We ran r2SCAN+U on orthorhombic BaTi6O11 (No. 36) and found that its minimum Ti–O interatomic distance is 1.83 Å and its minimum Ba–O interatomic distance is 2.64 Å.
When tetragonal WNiIr2 (No. 139) is calculated with r²SCAN, the minimum Ni–Ir interatomic distance is 2.67 Å and the minimum W–Ir interatomic distance is 2.67 Å.
When trigonal TlGaUBr6 (No. 163) is calculated with r2SCAN+U, the minimum U–Br interatomic distance is 2.80 Å, the minimum Ga–Br interatomic distance is 3.09 Å and the minimum Tl–Br interatomic distance is 3.34 Å.
We ran r²SCAN on tetragonal CaPu2Se4 (No. 122) and found that its minimum Pu–Se interatomic distance is 2.96 Å and its minimum Ca–Se interatomic distance is 2.97 Å.
We ran r²SCAN on monoclinic Y4CuAl (No. 15) and found that its minimum Y–Cu interatomic distance is 2.80 Å and its minimum Y–Al interatomic distance is 3.10 Å.
We ran r²SCAN on ErNi4Cd (F-43m) and found that its nearest-neighbour spacing d(Ni–Ni) is 2.43 Å, its minimum Er–Ni interatomic distance is 2.87 Å and its minimum Ni–Cd interatomic distance is 2.87 Å.
When rhombohedral MnPd6Au12 (No. 148) is calculated with r²SCAN, the minimum Mn–Pd interatomic distance is 2.67 Å, the nearest-neighbour spacing d(Au–Au) is 2.78 Å and the minimum Mn–Au interatomic distance is 2.78 Å.
When orthorhombic Ta5Ru6Pt (No. 71) is calculated with r²SCAN, the minimum Ta–Ru interatomic distance is 2.61 Å and the minimum Ta–Pt interatomic distance is 2.82 Å.
When BaCm2F8 (C2/m) is calculated with r²SCAN, the minimum Cm–F interatomic distance is 2.33 Å and the minimum Ba–F interatomic distance is 2.70 Å.
We ran r²SCAN on Ca4Zr3TaN8 (R-3m) and found that its minimum Ta–N interatomic distance is 2.18 Å, its minimum Zr–N interatomic distance is 2.24 Å and its minimum Ca–N interatomic distance is 2.45 Å.
When orthorhombic Y3Mg4Au4 (No. 71) is calculated with r²SCAN, the minimum Mg–Au interatomic distance is 2.71 Å and the minimum Y–Au interatomic distance is 3.01 Å.
We ran r2SCAN+rVV10 on K2CdSnCl6 (R3) and found that its minimum Cd–Cl interatomic distance is 2.60 Å, its minimum Sn–Cl interatomic distance is 2.78 Å and its minimum K–Cl interatomic distance is 3.09 Å.
When orthorhombic FeVO4 (iron orthovanadate) (No. 30) is calculated with r2SCAN+U, the minimum V–O interatomic distance is 1.71 Å and the minimum Fe–O interatomic distance is 1.99 Å.
When orthorhombic Mg5Zn6 (No. 65) is calculated with r²SCAN, the nearest-neighbour spacing d(Zn–Zn) is 2.47 Å and the minimum Mg–Zn interatomic distance is 2.80 Å.
We ran r2SCAN+rVV10 on CsLa2Cl8 (Cmmm) and found that its nearest-neighbour spacing d(Cl–Cl) is 2.66 Å, its minimum La–Cl interatomic distance is 2.78 Å and its minimum Cs–Cl interatomic distance is 3.59 Å.
When monoclinic Sc3Zr2Fe2 (No. 12) is calculated with r²SCAN, the minimum Zr–Fe interatomic distance is 2.58 Å and the minimum Sc–Fe interatomic distance is 2.66 Å.
We ran r²SCAN on Tl2TmF5 (Immm) and found that its minimum Tm–F interatomic distance is 2.12 Å and its minimum Tl–F interatomic distance is 2.69 Å.
We ran r²SCAN on MgZr3 (I4/mmm) and found that its minimum Mg–Zr interatomic distance is 3.16 Å and its nearest-neighbour spacing d(Zr–Zr) is 3.16 Å.
We ran r²SCAN on monoclinic Ce2TiWN6 (No. 14) and found that its minimum W–N interatomic distance is 2.00 Å, its minimum Ti–N interatomic distance is 2.04 Å and its minimum Ce–N interatomic distance is 2.32 Å.
We ran r2SCAN+rVV10 on tetragonal K4SiS4 (No. 137) and found that its minimum Si–S interatomic distance is 2.14 Å and its minimum K–S interatomic distance is 3.18 Å.
When tetragonal LaMg2In2 (No. 139) is calculated with r²SCAN, the nearest-neighbour spacing d(In–In) is 2.77 Å, the minimum Mg–In interatomic distance is 2.90 Å and the minimum La–In interatomic distance is 3.54 Å.
We ran r²SCAN on MgNi3Sn3 (R-3) and found that its minimum Ni–Sn interatomic distance is 2.51 Å and its minimum Mg–Ni interatomic distance is 2.59 Å.
When ThSe2Cl2 (C2/m) is calculated with r2SCAN+rVV10, the nearest-neighbour spacing d(Se–Se) is 2.37 Å and the minimum Th–Cl interatomic distance is 2.78 Å.
We ran r²SCAN on rhombohedral Na6SeO6 (No. 148) and found that its minimum Se–O interatomic distance is 1.85 Å and its minimum Na–O interatomic distance is 2.24 Å.
When GaNbS2 (P-6m2) is calculated with r²SCAN, the minimum Nb–S interatomic distance is 2.49 Å and the minimum Ga–S interatomic distance is 2.96 Å.
We ran r2SCAN+U on orthorhombic BaHo2CoO5 (No. 62) and found that its minimum Co–O interatomic distance is 2.00 Å, its minimum Ho–O interatomic distance is 2.29 Å and its minimum Ba–O interatomic distance is 2.70 Å.
We ran r2SCAN+rVV10 on monoclinic PtRh3Se8 (No. 12) and found that its minimum Rh–Se interatomic distance is 2.47 Å and its minimum Pt–Se interatomic distance is 2.50 Å.
When monoclinic CsRb2K2ReO6 (No. 12) is calculated with r²SCAN, the minimum Re–O interatomic distance is 1.90 Å, the minimum K–O interatomic distance is 2.68 Å, the minimum Rb–O interatomic distance is 2.72 Å and the minimum Cs–O interatomic distance is 2.84 Å.
We ran r2SCAN+rVV10 on orthorhombic Ag3VTe4 (No. 31) and found that its minimum V–Te interatomic distance is 2.49 Å and its minimum Ag–Te interatomic distance is 2.74 Å.
We ran r²SCAN on orthorhombic LaMgIrIn3 (No. 51) and found that its minimum Mg–Ir interatomic distance is 2.61 Å, its minimum Ir–In interatomic distance is 2.81 Å and its minimum La–Ir interatomic distance is 2.96 Å.
We ran r²SCAN on monoclinic NiPt (No. 6) and found that its minimum Ni–Pt interatomic distance is 2.53 Å and its nearest-neighbour spacing d(Ni–Ni) is 2.54 Å.
When rhombohedral Ca4ZnGa2 (No. 166) is calculated with r²SCAN, the minimum Ca–Ga interatomic distance is 3.13 Å and the minimum Ca–Zn interatomic distance is 3.16 Å.